Calculated properties

compound; case; method; remark; activation barrier from the separately adsorbed reactants [eV]
the reaction acac* + O* → CH3C(O)CHC(CH2)O* + OH* on Rh(111); acac: acetylacetonate; rev-vdW-DF2; this method missed its lab check; 1.11